Simulation summary

| crystal | space group | case | method | remark | result |
|---|---|---|---|---|---|
| Ba₂LaTaO₆ | R3̄, No. 148 | uniaxial [11̄00] strain of +2.4%, laterally clamped | r2SCAN-L | doubtful: a reported test of magnetic order or of stability may not show what is said of it | energy relative to the unstrained structure 4.705 meV atom⁻¹ |
| Hg₂Cd₂Se₃Te | P4̄m2, No. 115 | - | r2SCAN | - | volume per atom 30.6 Å3/atom |